DFT results

When Ta incorporated on the Nb sublattice in NbB3 (C2/c) (doped with 25% tantalum) is calculated with vdW-DF3-opt2, the density of states N(E) averaged over approximately EF ± 0.4 eV is 0.243 states/eV per atom.